DFT results

amorphous InGaZnO_x (In/Ga/Zn molar ratio 1/3/6), O atom (bonded to 1 In, 1 Ga and 2 Zn; 2.36 Å from the defect) at interstitial H (charge -1; as H on metal; nearest metals Zn at 1.6 Å, Zn at 1.9 Å, Zn at 2.7 Å, Ga at 2.9 Å and Zn at 3.3 Å) by HSE06 on r²SCAN geometries (remark: such values missed their lab check; a learned potential made the glass; usually not the lowest form at this charge; includes a lasting rearrangement of the glass) → quadrupole coupling C_Q of ¹⁷O 4.16 MHz
planar-constrained hexagonal h-GaN with 25% of the cations replaced by Mg and 8.33% by Mo, zero pressure, one Ga$_{32}$Mg$_{12}$Mo$_4$N$_{48}$ SQS by r²SCAN+rVV10 (remark: an electronic state is unsure) → mean Bader charge of Ga 1.68 e, mean Bader charge of Mo 2.24 e, mean Bader charge of Mg 1.71 e, mean Bader charge of N -1.73 e
hexagonal wurtzite Ga$_{0.67}$Sc$_{0.33}$N(0001) slab between the Al-terminated (001) surfaces of two RhAl electrodes shorted together, 8 cation layers thick, ordered alloy with zigzag minority-cation chains, CsCl-type RhAl strained to match the film, abrupt interfaces, single domain by RPBE on r²SCAN+rVV10 geometries (remark: the same calculation in r2SCAN+rVV10 missed its lab check; includes any change in the interface's bonding) → change in the electron barrier on polarization switching (pointing away from the electrode minus toward it) -1.14 eV
the first transition state in the aqueous cleavage of the Ti-N bond of TiF3-NH2 (a cluster model of the oxidised surface of a nitride of Ti) by HCl, 3 further explicit waters, etchant at 1 mol/L, its parts already together, a path on which the metal first binds the new group; at this point: Ti-Cl forms and H transfer by ωB97M-V/SMD//B3LYP-D4 → Ti-N Wiberg bond order (bond to the leaving group) 0.38, intrinsic atomic orbital charge on the central Ti 1.61 e, intrinsic atomic orbital charge on the leaving N -0.79 e, Ti-Cl Wiberg bond order (forming bond) 0.12
Ge at the coincidence-site-lattice interface Ru(0001)/β-Si$_3$N$_4$(0001), lowest-energy site, one solute atom per 1.58 nm², 25:3 surface unit cell match, twist angle 30°, Si$_3$N$_4$ strain 2.6% and 2.6% by r²SCAN (remark: an idealized interface, with no sites tried inside the Si3N4) → shortest Ge-Ru distance from the solute 2.57 Å, shortest Ge-N distance from the solute 3.22 Å, Bader charge of the Ge solute 0.22 e, Voronoi volume of the Ge solute 15.3 Å³
bare Ir(111), ordered monolayer of the carboxylic acid C7H5F9O2 (R-COOH → RCOO* + ½ H2, R = 1H,1H,2H,2H-perfluorohexyl) by BEEF-vdW on rev-vdW-DF2 geometries (remark: not checked against measurements; a thicker slab probably binds a little more strongly; a small difference, which magnifies errors) → reaction energy per added molecule (on going from 2.24 to 2.62 per nm², negative if favourable) -1.1 eV, reaction energy per added molecule (on going from 2.62 to 3.14 per nm², negative if favourable) -1.0 eV
zinc-blende GaP, Mn$_{Ga}$ defect, charge 0, spin 2, about C3v symmetry, nucleus: Mn with 4 P at 2.40 to 2.42 Å, part of the defect and with the most spin by HSE06 (remark: transition-metal guests' couplings missed their lab check; the orbital term is left out, and may be large) → principal ⁵⁵Mn hyperfine value (smallest in size) -66.1 MHz, principal ⁵⁵Mn hyperfine value (middle in size) -66.1 MHz, principal ⁵⁵Mn hyperfine value (largest in size) -90.8 MHz, core-polarization part of the isotropic ⁵⁵Mn hyperfine coupling -267 MHz
SiH2Cl2 adsorbed on Si-terminated MnP-type RhSi(011) (axes b < a < c) precovered with 4.4 PF3 per nm², surface cell area 1.58 nm² by rev-vdW-DF2 → net Bader charge on the adsorbate 0.03 e, work function change on adsorption 0.14 eV, highest harmonic wavenumber of the adsorbate 2217 cm-1
short-circuited Rh(001)/PbZr$_{0.5}$Ti$_{0.5}$O$_3$(001)/Rh(001) capacitor with a tetragonal P4mm film, 16 cation planes thick, ending in (Zr,Ti)O2 below and PbO above, ordered alloy, fcc Rh strained to fit the film, single domain, at the top electrode by r²SCAN+rVV10 (remark: this method missed its lab check; the electrode is strained by up to 6.0%; an interface reacted; includes any change in the interface's bonding) → change in the electron barrier on polarization switching (pointing away from the electrode minus toward it) -0.07 eV, effective screening length -0.004 Å
Al$_2$O$_3$-covered, arsenic-terminated In$_{0.5}$Ga$_{0.5}$As(001), O atom (bonded to 3 Al at 1.82 to 1.90 Å; 2.4 Å from the defect's centre; 3.5 Å into the amorphous Al2O3 from the interface) at an O vacancy (charge 0; 2.8 Å into the amorphous Al2O3 from the interface) in a stack by HSE06 ΔSCF (remark: atoms' shifts narrowly missed their lab check; one small model of the interface; the alloy is an ordered stand-in) → core-level O 1s binding-energy shift (relative to the mean line inside the amorphous Al2O3 without the defect) 0.42 eV
wurtzite CdS (space group P63mc), Rh on Cd's site by DD-RSH-CAM (remark: less sure for a partly filled d or f shell; a charge may not be stable) → transition level above valence band (+2/+1) 0.12 eV, transition level below conduction band (+2/+1) 2.69 eV, transition level above valence band (0/-1) 2.80 eV, transition level below conduction band (0/-1) 0.01 eV
a-GaZnO (Ga:Zn = 1:2), O atom (neighbours Ga at 1.85 Å (which has 4 O), Zn at 1.93 Å (4 O), Zn at 1.94 Å (4 O)), quenched structure 7, no defects, broadening of 1 eV, energy axis shifted so the ZnO peak matches experiment by r²SCAN with a full core hole (remark: such values missed their lab check; a learned potential made the glass) → onset of the O K-edge absorption (where the cross-section reaches 0.25 Mb) 532.14 eV, centroid of the O K-edge absorption (over 528 to 548 eV) 538.44 eV, peak energy of the O K-edge absorption (1st of 2 peaks) 535.0 eV, peak energy of the O K-edge absorption (2nd of 2 peaks) 542.3 eV
amorphous InGaZnO_x (In/Ga/Zn molar ratio 2/1/3), 13 non-hydroxyl O atoms (those within 4 Å of the defect) at interstitial H (charge -1; as a hydroxyl; nearest metals Zn at 2.4 Å, Zn at 2.5 Å, Ga at 2.5 Å, In at 2.8 Å and Ga at 3.0 Å) by r²SCAN (remark: not checked against measurements; a learned potential made the glass; metals trap two of the electrons, and in HSE06 such forms are almost never as stable as charge +1; includes a lasting rearrangement of the glass; without the cell's charged background, about 0.2 eV higher per unit of positive charge) → mean initial-state O 1s binding-energy shift (relative to the same atoms without the defect) -0.18 eV
w-AlN, Ge$_{Al}$–O$_{N}$ complex, charge +1, spin 1/2, about Cs symmetry, nucleus: Al with 1 O at 1.84 Å and 3 N at 1.86 to 1.89 Å, 3.3 Å from the atom with the most spin by r²SCAN on HSE06 geometries (remark: this charge is never the stable one; the isotropic part lacks core polarization) → isotropic ²⁷Al hyperfine coupling a -4.30 MHz, axial ²⁷Al hyperfine coupling b (A∥ = a + 2b) 0.53 MHz
a bilayer of α-In2Se3-type Ga2Te3 (fourfold side down) in AbBcA CbBaC stacking, sites lettered from the bottom, anions in capitals by rev-vdW-DF2 (remark: not checked against measurements; rough, as the gap is nearly or fully closed; a layer's own planes slip at some shifts, so it may keep its form only by symmetry) → electrostatic potential step (vacuum above minus below) -850.8 mV, interlayer shear mode of rigid layers 12.7 cm-1, interlayer breathing mode of rigid layers 19.4 cm-1
monoclinic ZrO$_2$, Ta$_{Zr}$ defect, charge 0, spin 1/2, about C1 symmetry, nucleus: O with 1 Ta at 2.01 Å and 2 Zr at 2.10 to 2.16 Å, 2.01 Å from the atom with the most spin by r²SCAN on HSE06 geometries → quadrupole coupling eQVzz/h of ¹⁷O -1.37 MHz, net spin on the atom (in its Voronoi cell) 0.024 electrons